Calculated properties

Formula  Space group  System  Method  Remark  Result
monoclinic Li2ScTaS4  P2/m  -3% axial strain in the [010] direction  optB88-vdW  -  density of electronic states g(E) within roughly 0.2 eV on either side of the Fermi level 0.326 states/eV per atom
BN  -  sheet, +2.4% biaxial strain in its plane  hybrid DFT (HSE06)  -  calculated energy band gap 5.67 eV
Zn3As2  Pn-3m  -  PW91  doubtful  density of electronic states g(E) within roughly 0.2 eV on either side of the Fermi level 0.159 states/eV per atom
orthorhombic ordered ZnS0.5Se0.5  Pmn21  (010) plane strained biaxially by +1.6%  HSE06@PBE  -  calculated energy band gap 2.57 eV